DFT results

* Ru-Al compound RuAl (Pm-3m), [111] tensile test at a constant confining pressure of 8 GPa, other stresses relaxed, stress and strain measured from the hydrostatically compressed state: DFT (r2SCAN) (remark: run without spin, though a magnetic state lies lower at the highest stress) transverse strain (along [1-10], at 1% tensile strain) -0.3 %, transverse strain (along [1-10], at 2.5% tensile strain) -0.6 %, transverse strain (along [1-10], at 5% tensile strain) -1.3 %, transverse strain (along [1-10], at 7.5% tensile strain) -1.9 %, transverse strain (along [1-10], at 10% tensile strain) -2.5 %, transverse strain (along [1-10], at 12.5% tensile strain) -3.1 %
* Al (Fm-3m), under a constant hydrostatic tension of 2 GPa, in tension along [100], other stresses relaxed, stress and strain counted from the hydrostatic state: DFT (r2SCAN) (remark: past the first instability in r2SCAN) transverse strain (along [010], at 20% tensile strain) -3.5 %, transverse strain (along [010], at 22.5% tensile strain) -3.6 %, transverse strain (along [010], at 25% tensile strain) -3.7 %, transverse strain (along [010], at 27.5% tensile strain) -3.8 %, transverse strain (along [010], at 30% tensile strain) -4.0 %, transverse strain (along [010], at 32.5% tensile strain) -4.1 %